Calculated properties

Calculations on the (111) surface of alpha-Sn (Fd-3m) (3.8 Å film, hydrogen-capped) with DFT (PBE) yield an ionization potential of 4.74 eV.
With PET-OMAD-S (machine-learned potential), we obtain for TiSn3S4Se4 (C2/m, No. 12) a shear modulus (Hill average) of 22.51 GPa, a Young's modulus (Hill average) of 55.92 GPa, a highest zone-centre vibration of the computed cell of 320.3 cm⁻¹, a Poisson's ratio (Hill average) of 0.242, a longitudinal speed of sound in a polycrystal of 3.654 km/s and a transverse speed of sound in a polycrystal of 2.131 km/s.
Calculations on TiGeSi2N4O2 (P1, No. 1) with DFT (PBE) yield a mean distance from Ti to its 4 nearest neighbours of 1.890 Å.
With SevenNet-0 (machine-learned potential), we obtain for CoNiSi2 (Pmm2, No. 25) a volume of 11.7 Å³ per atom.
Calculations on Ti substituting for Nb in ZrNbC2 (R-3m) (1 in 7) with r2SCAN meta-GGA yield a lattice constant a of 3.235 Å, a lattice constant c of 15.92 Å, a mean distance from the doped site to its 6 nearest neighbours of 2.242 Å and a change in volume per atom of -0.477 %.
With DFT-LDA, we obtain for TiSnS4 (Imma, No. 74) a formation energy of -1.00 eV per atom.
Calculations on a neutral S vacancy in Ag2GaAlS4 (I-4) (32-atom cell) with DFT (PBEsol) yield a mean outward shift of the defect site's first shell of neighbours of -0.617 Å and a largest shift of a host atom of 1.078 Å.
Calculations on a neutral Zr vacancy in a sheet of ZrS2 (under -0.75% of biaxial strain in its plane, 36-atom cell, S-rich) with MACE-MPA-0 (machine-learned potential) yield a formation energy of 3.47 eV.